PET-OMat-S (machine-learned potential) predicts that GaAl2B2N5 in R3m, no. 160 ((0001) in-plane biaxial strain of -2.25%) has a Tr(κL)/3 at 300 K of 21.01 W/m·K, a κL perpendicular to c at 300 K of 22.19 W/m·K, a c-axis lattice thermal conductivity at 300 K of 18.67 W/m·K and an orientation-averaged phonon thermal conductivity at 300 K for isotopically pure material of 21.34 W/m·K.

N12-SX gives CaAlPO in P63mc, no. 186 (at the lattice parameters of CaAlAsO) a calculated min. direct gap of 3.934 eV.

r2SCAN predicts that TiMnNiAl in F-43m, no. 216 has a near-Fermi-level density of states (DOS, window half-width ≈ 0.2 eV) of 0.105 states/eV per atom.

PBEsol predicts that Ta3Mn in Cmmm, no. 65 has a calculated electronic band gap of 0.00 eV.

PBEsol gives Cr2Mn in Cmcm, no. 63 ((010)-plane biaxial strain: +1.6%, cell clamped out of plane) (remark: without LO-TO splitting) an ω_max(Γ) of 316 1/cm.

SevenNet-l3i5 (machine-learned potential) gives MoFe2GaN in P4/mmm, no. 123 a bulk modulus B0 of 257 GPa.

LDA gives MgSc2SeSTe2 in P1, no. 1 a harmonic mean of the directional hole effective masses of 1.607 m_e.

rev-vdW-DF2 gives ScCu2AlO4 in P-3m1, no. 164 an E_f of -2.35 eV/atom.

PBEsol+DMFT predicts that AuCoP in F-43m, no. 216 has a largest local d moment surviving at long times in the paramagnet of 0.852 μ_B, a maximum instantaneous local moment of a d shell of 1.577 μ_B and a quasiparticle mass renormalisation of 2.496.

HLE17 gives ordered In0.8Al0.2As in I-4m2, no. 119 (remark: doubtful: the gap is so narrow that the bands may be inverted) a harmonic mean of the directional hole effective masses of 0.052 m_e.

r2SCAN predicts that CdHfO3 in R-3, no. 148 (at the lattice parameters of MgHfO3) has a calculated min. direct gap of 4.338 eV.

PBEsol predicts that In3PSb2 in I-4m2, no. 119 (remark: without LO-TO splitting) has an ω_max(Γ) of 274 1/cm.

r2SCAN gives K2AcLaO4 in P2/m (remark: without LO-TO splitting) an ω_max(Γ) of 455 1/cm.

PBEsol gives ordered YTlS0.5Se1.5 in P3m1, no. 156 a harmonic mean of the directional hole effective masses of 0.267 m_e, a G_VRH of 24.85 GPa, a polycrystalline Young's modulus (Hill) of 63.16 GPa, an elastic constant C11 of 76.37 GPa and an elastic constant C12 of 28.14 GPa.

BLYP predicts that BaZrN2 in P4/nmm, no. 129 (remark: without LO-TO splitting) has an ω_max(Γ) of 673 1/cm.

TM predicts that ZrNbAs in I4/mmm, no. 139 ((001) in-plane biaxial strain of +0.8%) has a volume per atom of 18.4 Å^3/atom.

vdW-DF-C09 predicts that NbRuIrCo in Pmmm has a volume per atom of 13.6 Å^3/atom.

r2SCAN gives ordered Mg0.5Cd0.5SiSbAs in C2, no. 5 a volume per atom of 26.8 Å^3/atom.

LDA gives Zn2As3Br in C2/c, no. 15 a volume per atom of 21.2 Å^3/atom.

MVS gives ordered In0.4Ga0.6P0.8As0.2 in Imm2, no. 44 (remark: doubtful) a CBM effective mass of 0.39 m_e.

HSE06 predicts that GeSi9 in Imm2 has a calculated electronic band gap of 1.09 eV.

PBEsol predicts that NbRuP in F-43m, no. 216 (remark: without LO-TO splitting) has an ω_max(Γ) of 285 1/cm.

PET-OMat-S (machine-learned potential) gives V6Ga2C in Immm (remark: doubtful: the cell is unstable against strain in DFT) a bulk modulus B0 of 184 GPa.

r2SCAN predicts that Cs2LiInCl6 in Fm-3m, no. 225 has a calculated electronic band gap of 3.54 eV.